Calculated properties

According to AM05, Ni4AgCuSn2 (Pm) has an average DOS within approximately ±0.2 eV of the Fermi level of 0.596 states/eV per atom.